{"compound": "ordered Ta0.75Nb0.25AsSe", "space_group": "C2", "method": "r2SCAN+SOC", "remark": "doubtful: the cell and its end members may not have kept one structure", "ΔE_mix vs. Immm TaAsSe and Immm NbAsSe [meV/atom]": -0.910}
{"compound": "ordered Ta0.25Nb0.75AsSe", "space_group": "C2", "method": "AM05", "remark": "doubtful: it includes the strain energy of another functional's geometry", "ΔE_mix vs. Immm TaAsSe and Immm NbAsSe [meV/atom]": -1.268}